Simulation summary

substitutional Mg on Mo sites at the (112)[11̄0] symmetric tilt grain boundary of C11b-MoSi₂ (substituting on the most open Mo site, one solute atom per 0.82 nm²) was studied in r²SCAN (remark: not checked against measurements), where its segregation energy from substitutional solution in the MoSi₂ bulk (negative when the solute is bound) equals -1.42 eV.